| Crystal | Space group | Functional | Electron effective mass for density of states calculations [m0] | Effective density of states for electrons at T = 300 K [cm⁻³] | Splitting between the lowest CB and the next like-spin CB [eV] | Spin splitting between the conduction band edges [eV] | Hole effective mass [m0] | m*_DOS,h [m0] |
|---|---|---|---|---|---|---|---|---|
| Ho7FeI12 | R-3 | r2SCAN+rVV10 | 3.6 | 1.7e+20 | 0.06 | 0.05 | 1.8 | 2.3 |